Simulation summary

According to r2SCAN, FePt2Ag (R-3m) has a theoretical band gap of 0.00 eV.